{"compound": "BeZn2Te3", "space_group": "Imm2", "method": "r2SCAN", "crystallographic density Dx [g/cc]": 5.464, "average nearest-neighbor distance [Å]": 2.518, "length of lattice vector a [Å]": 4.209, "lattice parameter b [Å]": 12.62, "lattice parameter c [Å]": 5.978, "average distance from the Te site to its 4 nearest neighbors [Å]": 2.583}
{"compound": "W2TaZrGe2", "space_group": "P4mm, No. 99", "method": "r2SCAN", "crystallographic density Dx [g/cc]": 12.80, "average nearest-neighbor distance [Å]": 2.691, "length of lattice vector a [Å]": 3.769, "lattice parameter c [Å]": 7.173, "average distance from the W site to its 8 nearest neighbors [Å]": 2.690}
{"compound": "TaNi6Ga", "space_group": "P4/mmm", "method": "r2SCAN", "crystallographic density Dx [g/cc]": 10.87, "average nearest-neighbor distance [Å]": 2.520, "length of lattice vector a [Å]": 3.598, "lattice parameter c [Å]": 7.112, "average distance from the Ga site to its 12 nearest neighbors [Å]": 2.523}
{"compound": "chalcopyrite GaCuS2", "observed": "density 4.29 g/cm³ (chalcopyrite), a = 5.35, c = 10.46 Å (chalcopyrite, 298 K)", "method": "r2SCAN", "crystallographic density Dx [g/cc]": 4.408, "average nearest-neighbor distance [Å]": 2.294, "length of lattice vector a [Å]": 5.319, "lattice parameter c [Å]": 10.51, "average distance from the Ga site to its 4 nearest neighbors [Å]": 2.294}